Computed values

| Crystal | Symmetry | System | Functional | Remark | Result | observed |
|---|---|---|---|---|---|---|
| tetragonal Sr2ScBiO6 | #123 | - | MACE-MPA-0 (machine-learned potential) | - | ΔHf -2.49 eV/atom | - |
| ZrSnTe4 | - | sheet | LDA | - | WF 5.37 eV | - |
| rhombohedral NaScPBr | #160 | - | MACE-MPA-0 (machine-learned potential) | - | G_VRH 20.20 GPa; isotropic Young's modulus in the Voigt–Reuss–Hill (VRH) scheme 51.07 GPa; stiffness matrix element C11 77.53 GPa; stiffness matrix element C12 23.63 GPa; stiffness matrix element C13 17.12 GPa; stiffness matrix element C33 58.65 GPa | - |
| monoclinic WMoTe4 | #12 | -0.75% uniaxial strain along [010] | rev-vdW-DF2 | - | largest W–ligand distance in the first coordination shell 2.735 Å; average lateral strain 0.135 % | - |
| MgZn6O7 | Imm2 | - | MACE-MPA-0 (machine-learned potential) | - | bulk elastic modulus 128 GPa | - |
| tetragonal AgFeRhF6 | #102 | - | r2SCAN | - | maximum local spin moment 3.730 μ_B | - |
| cubic TiGe | #216 | - | HSE06 | doubtful: the step to a band edge, which was taken from another method's bands, may not hold here | calculated minimum vertical band gap 0.866 eV | - |
| hexagonal SnMgTe2 | #187 | - | LDA | - | cell volume per atom 37.6 Å³ per atom | - |
| zinc-blende AlP | - | +1.5% uniaxial strain along [001] | HSE06@PBE | - | calculated VBM–CBM gap 2.24 eV | unstrained AlP (F-43m): band gap 2.45 eV (300 K) |
| hexagonal TaC | #186 | - | RPBE | - | D(E) averaged from about 0.4 eV below to about 0.4 eV above EF 0.379 states/eV per atom | - |
| tetragonal GeSiS4 | #82 | - | PBE | - | cell volume per atom 24.4 Å³ per atom | - |
| orthorhombic SiO2 | #46 | +4.5% shear strain between [001] and [100] | PBE | - | mean distance to the closest neighbouring atom 1.631 Å; shortest Si–neighbor distance in the first coordination shell 1.625 Å; largest Si–ligand distance in the first coordination shell 1.643 Å | - |
| orthorhombic TlGaPAs | #25 | +1% uniaxial strain along [001] | PBEsol | - | cell volume per atom 24.8 Å³ per atom | - |
| trigonal Hg2SSe | #156 | -3.6% biaxial strain in the (0001) plane | PBEsol+D3(BJ) | - | strain energy 14.70 meV/atom; average in-plane stress (σxx + σyy)/2 (tensile > 0) -2.372 GPa | - |
| orthorhombic Pb2ZrTiO6 | #25 | +2.4% biaxial strain in the (010) plane | AM05+U | - | hole effective mass (harmonic mean over directions) 0.552 m_0; strain energy 8.480 meV/atom; average in-plane stress (σxx + σyy)/2 (tensile > 0) 4.094 GPa | - |
| orthorhombic Ni3Pd3Sn2 | #25 | on the lattice of Ni3Cu3Sn2 | PBEsol | - | mean distance to the closest neighbouring atom 2.565 Å; ⟨dNN⟩ (Pd site, 12-fold coordination) 2.652 Å | - |